Computed values

crystal	case	theory	remark	segregation energy from the film center, negative if favorable [eV per Ta]
a free-standing (100) film of 6 cation layers cut from polar orthorhombic (Pca21) Hf0.5Zr0.5O2	polar axis c, Hf and Zr in alternate planes, 1×2 cell, bare, doped with 1 Ta for Hf and 1 N for O per 51 Å² cell, dopants in the second cation layer at the face with the lower vacuum level before doping	one-shot HSE06 on r2SCAN+rVV10 orbitals and geometries	the same calculation in r2SCAN+rVV10 missed its lab check; the doped film is only metastable; the doped film is only metastable with the dopants in the middle	-0.187
a free-standing (101) film of 6 cation layers cut from anatase (I41/amd) TiO2	2×1 cell, bare, doped with 1 Ta for Ti and 1 N for O per 39 Å² cell, dopants in the second cation layer	PBEsol on r2SCAN+rVV10 geometries	the same calculation in r2SCAN+rVV10 missed its lab check	-0.122